Simulation summary

Within HSE06 with spin-orbit coupling where it matters, averaged at 300 K, over all directions, magnesium orthotellurate (space group #148) (carriers: holes) is found to have a direction-averaged hole mass from HSE06 of 5.75 m0.
Within r²SCAN+rVV10, the Ca₂Pd₃(011̄5) surface (space group #166) is found to have an E_surf of 0.79 J m⁻².
TmZrN₂ (space group #166) was studied in r2SCAN, where its incompressibility equals 228 GPa.
zinc azide (space group #5) was studied in an independent-particle absorption spectrum (r²SCAN, shifted to HSE06's gap), where its calculated absorption onset relative to the band gap equals 0.26 eV, its optical anisotropy Δn (589 nm) equals 0.700 and its refractive index at 589 nm equals 1.90.
InGa₃Te₄ (space group #97) was studied in r2SCAN, where its mass per unit volume equals 5.82 g/cm^3, its energy relative to competing phases equals 158 meV/atom and its crystal binding energy relative to isolated atoms equals 2.79 eV atom⁻¹.
NbCrGe (space group #189) was studied in r²SCAN+rVV10, where its volume per atom equals 15.4 Å^3/atom.
Within r²SCAN+rVV10, the Ag₂Se₃(0 1 0) surface (space group #43) is found to have a VBM depth below vacuum of 4.80 eV.
Ba8P5Br (space group I-4) was studied in r²SCAN+rVV10, where its volume per atom equals 33.4 Å^3/atom.
The (105) surface of ErIrGe2 (space group Immm) was studied in r2SCAN, where its E_surf equals 1.21 J m⁻².
Within DD-RSH-CAM with spin-orbit coupling, TiSnO₄ (space group #65) is found to have a calculated minimum direct energy gap less the fundamental gap with the dielectric-dependent range-separated hybrid DD-RSH-CAM of 0.00 eV.
Within Boltzmann equation in r²SCAN, tialite (aluminum titanate) is found to have a proportion of κL due to wave-like phonon tunnelling at 300 K (Boltzmann equation, r2SCAN) of 6.71 %, a max/min LTC anisotropy at 300 K (DFT-r2SCAN + BTE) of 1.13, a lattice thermal conductivity along the least conductive direction at 300 K (BTE, r2SCAN) of 11.72 W/mK, a r2SCAN Boltzmann-equation mean phonon linewidth relative to frequency at 300 K of 2.40 %, an average κL at 300 K (BTE, r2SCAN) of 12.46 W/mK and an isotropically averaged lattice contribution to the thermal conductivity for a crystallite size of 20 nm at 300 K (DFT, r2SCAN) of 4.68 W/mK. In the lab, it shows a thermal conductivity of 2 W/(m K) (tialite, ceramic, sintered at 1500 C, density only 2.9-3.0 g/cm3).
Ni₄Sb₃Te₅ (space group #146) was studied in Eliashberg theory (on r²SCAN's linear response, with PBEsol's spin-orbit correction), where its r2SCAN λ⟨ω²⟩ with spin-orbit correction where applied equals 86 meV² and its r2SCAN logarithmically averaged phonon energy ħω_log, with the spin-orbit coupling correction if any equals 13.2 meV.
Within HSE06, CdC₆O₂N₁₀H₈ (space group #43) is found to have a calculated smallest valence-to-conduction band separation at the same k-point of 5.71 eV and a calculated fundamental gap including spin–orbit effects of 5.67 eV.
Within G0W0@r²SCAN, scheelite-type lead molybdate (start: r²SCAN) is found to have a minimum direct G0W0 band gap (r2SCAN starting point) of 4.51 eV and a ΔEg (direct minus fundamental, G0W0 from r²SCAN) of 0.11 eV.
Within r²SCAN+U, with HSE06's ε∞, Sm₂MnTiO₆ (space group #14) is found to have a static dielectric constant κ of 27.1.
AgAlSnS4 (space group Imma) was studied in r²SCANh, where its ΔHf equals -0.73 eV atom⁻¹.
Within G0W0@r²SCAN, MgSn₂O₅ (space group #63) is found to have an onset of fast impact ionization (II) by conduction electrons in one-shot GW of 12.57 eV, a calculated G0W0 quasiparticle gap used in the ionisation rate calculation of 4.39 eV, a G0W0 onset energy for rapid impact ionization by hot holes of 7.1 eV and a G0W0 quasiparticle lifetime of electrons 15 eV above the conduction band minimum of 4.54 fs.
Within r2SCAN, Zr₃InN (space group #221) is found to have a degree of current spin polarization (negative when minority-spin dominated) of 0.00 %, a minimum plasma frequency over all directions of 2.24 eV, a max. eigenvalue of the ωp tensor of 2.24 eV, a product of bulk resistivity and electron mean free path of 22.7 10⁻¹⁶ Ω m², a best-axis ρλ product of 22.7 10⁻¹⁶ Ω m² and a (ρλ)_max (worst axis) of 22.7 10⁻¹⁶ Ω m².
Within HSE06, CsLiZnS₂ (space group #119) is found to have a calculated smallest valence-to-conduction band separation at the same k-point of 3.70 eV, a mass per unit volume of 3.82 g/cm^3 and an energy relative to competing phases of -38 meV/atom.
CdBeS₂ (space group #122) (temperature: 300, mass of: Cd, mass: 200.6) was studied in Boltzmann equation in r²SCAN, with Cd's mass set to 200.6, where its average lattice thermal conductivity at 300 K (BTE, r2SCAN) with the atomic mass of one element changed equals 7.41 W/mK, its lattice thermal conductivity along the most conductive direction at 300 K (BTE, r2SCAN, atomic mass of one element changed) equals 8.19 W/mK, its smallest principal component of the lattice thermal conductivity tensor at 300 K from the Boltzmann transport equation with r²SCAN and a modified mass for one element equals 5.86 W/mK, its κ_lat anisotropy ratio (max/min) at 300 K from the r2SCAN phonon BTE with mass substitution on a single element equals 1.40, its isotopically pure average lattice thermal conductivity at 300 K (r2SCAN, BTE, one element's mass changed) equals 7.67 W/mK and its average frequency-normalised phonon broadening at 300 K from Boltzmann transport in r2SCAN with a modified mass for one element equals 1.36 %.
Na₅BiO₅ (space group #12) was studied in Boltzmann equation in r²SCAN, where its proportion of κL due to wave-like phonon tunnelling at 300 K (Boltzmann equation, r2SCAN) equals 6.71 %, its ratio of the largest to the smallest principal lattice thermal conductivity at 300 K calculated with r2SCAN equals 1.84, its κ_lat along the lowest-conductivity axis (T = 300 K, r²SCAN) equals 3.74 W/mK, its average frequency-normalised phonon broadening at 300 K at the r2SCAN level equals 2.3 % and its average κL at 300 K (BTE, r2SCAN) equals 5.14 W/mK.
Within PBEsol+DMFT at 600 K with no U on the anions, paramagnetic, at long wavelengths, CaFeO₂ (space group #166) is found to have a static electronic refractive index (DFT+DMFT) of 2.038.
RbCdGeAs₂ (space group #2) was studied in r²SCAN+rVV10, without spin-orbit coupling, over all directions, where its CBM effective mass equals 0.46 m0.
NdTa3O9 (space group P21/m) was studied in r²SCAN+rVV10, where its incompressibility equals 150 GPa.